Simulation summary

PbGeSi2O8 [Immm] was studied in PET-OMat-S (machine-learned potential), where its mean atomic volume equals 10.0 A^3/atom.